DFT results

LaPdAs (space group P63/mmc), (11-20) surface, 6.5 Å film; DFT-PBEsol; surface energy per unit area: 1.34 J m⁻²
CuGa4Pt (101) (space group P4/mmm, #123), 13.5 Å slab; r²SCAN+SOC (remark: doubtful: it includes the strain energy of another functional's geometry); surface energy per unit area: 1.02 J m⁻²
AlB2-type chromium diboride (11-20), 4.4 Å slab; DFT-PBEsol; surface energy per unit area: 2.93 J m⁻²
Cs2Se4Sn2Sr (010) (space group C2/m, #12), 8.5 Å slab; hybrid DFT (HSE06) (remark: doubtful: the cells may differ in a second way, such as a distortion that only some of them made, so their differences needn't come from the stated change); surface energy per unit area: 0.23 J m⁻²
Fe5CoNi4 (space group P4/mmm), (110) surface, 7.0 Å film; PET-OMat-S (machine-learned potential); surface energy per unit area: 2.47 J m⁻²
chalcopyrite CdSb2Si (110), 6.7 Å slab; hybrid DFT (HSE06); surface energy per unit area: 0.50 J m⁻²
Nb8Pd (001) (space group Fmmm, #69), 20.6 Å slab; OFR2 (remark: doubtful: it includes the strain energy of another functional's geometry); surface energy per unit area: 2.55 J m⁻²
Ir2Si (100) (space group Pnma, #62), 13.1 Å slab; DFT (r2SCAN); surface energy per unit area: 2.53 J m⁻²
GeSeSnTe (010) (space group R3m, #160), 8.3 Å slab; AM05 (remark: doubtful: it includes the strain energy of another functional's geometry); surface energy per unit area: 0.28 J m⁻²
C2GaInV4 (11-20) (space group P-6m2, #187), 4.4 Å slab; HSEsol (remark: doubtful: it includes the strain energy of another functional's geometry); surface energy per unit area: 2.41 J m⁻²
FeGeMn2 (110) (space group F-43m, #216), 4.0 Å slab; HISS (remark: doubtful: it includes the strain energy of another functional's geometry); surface energy per unit area: -0.26 J m⁻²
AsMgPt (110) (space group F-43m, #216), 10.7 Å slab; DFT (LDA) (remark: doubtful: it includes the strain energy of another functional's geometry); surface energy per unit area: 1.15 J m⁻²
RbKAuAs (space group Ama2), (110) surface, 12.1 Å film; DFT (r2SCAN) (remark: doubtful: it includes the strain energy of another functional's geometry); surface energy per unit area: 0.54 J m⁻²
Pt3Rh5 (110) (space group P4/mmm, #123), 9.6 Å slab; HSEsol (remark: doubtful: it includes the strain energy of another functional's geometry); surface energy per unit area: 2.72 J m⁻²
BaIr8P4 (110) (space group I4/m, #87), 14.6 Å slab; DFT (r2SCAN); surface energy per unit area: 1.85 J m⁻²
GaZr2 (10-10) (space group P63/mmc, #194), 16.7 Å slab; PET-OMat-S (machine-learned potential); surface energy per unit area: 1.75 J m⁻²
CrFrK2O4 (100) (space group I-42m, #121), 9.6 Å slab; DFT-PBEsol (remark: doubtful: the cell isn't fully relaxed); surface energy per unit area: 0.34 J m⁻²
GaMg2 (0001) (space group P63/mmc, #194), 14.4 Å slab; optB86b-vdW; surface energy per unit area: 0.68 J m⁻²
MgMnO6Sc2 (11-20) (space group R-3, #148), 7.9 Å slab; CHGNet 0.3.0 (machine-learned potential); surface energy per unit area: 0.97 J m⁻²
Ga2GeS (110) (space group I-42d, #122), 11.9 Å slab; MACE-MPA-0+D3(BJ) (machine-learned potential); surface energy per unit area: 0.69 J m⁻²
Cs2TaF2Br4 (space group C2/m), (110) surface, 12.2 Å film; DFT-PBEsol; surface energy per unit area: 0.06 J m⁻²
AlSb (space group P42/mnm), (100) surface, 15.0 Å film; optPBE-vdW (remark: doubtful: it includes the strain energy of another functional's geometry); surface energy per unit area: 0.51 J m⁻²
Ba3CaSr3 (0001) (space group P63/m, #176), 13.7 Å slab; PET-OMat-S (machine-learned potential); surface energy per unit area: 0.23 J m⁻²
Fe5Ni3PdPt (110) (space group P4mm, #99), 3.7 Å slab; PBEsol+SOC; surface energy per unit area: 2.42 J m⁻²
Ag2RhZn5 (100) (space group I4/mmm, #139), 9.8 Å slab; N12 (remark: doubtful: it includes the strain energy of another functional's geometry); surface energy per unit area: 1.20 J m⁻²
niobium gallium carbide (Nb2GaC) (space group R-3m, #166), (11-20) surface plane, 7.8 Å slab; r²SCAN+D3(BJ)-ATM (remark: doubtful: it includes the strain energy of another functional's geometry); surface energy per unit area: 2.67 J m⁻²
Al3Ge2Sc3Zn (10-10) (space group P-62m, #189), 5.9 Å slab; MACE-MPA-0 (machine-learned potential); surface energy per unit area: 1.18 J m⁻²
Sc8C2N3 (space group C2/m), (110) surface, 16.6 Å film; mBEEF (remark: doubtful: it includes the strain energy of another functional's geometry); surface energy per unit area: 1.66 J m⁻²
LuPO4 (space group I41/a), (001) surface, 11.0 Å film; hybrid DFT (HSE06); surface energy per unit area: 0.73 J m⁻²
CrNi4 (101) (space group I4/m, #87), 8.7 Å slab; DFT (r2SCAN); surface energy per unit area: 3.07 J m⁻²
Ga3Ir2RhZr3 (10-10) (space group P-62m, #189), 18.6 Å slab; PET-OMat-S (machine-learned potential); surface energy per unit area: 1.94 J m⁻²
Mg2Te5Zn3 (100) (space group I-4m2, #119), 8.8 Å slab; DFT (LDA) (remark: doubtful: it includes the strain energy of another functional's geometry); surface energy per unit area: 0.43 J m⁻²